With r²SCAN+rVV10, we obtain for K6HBr5 in C2/m a computed band gap E_g of 4.2 eV.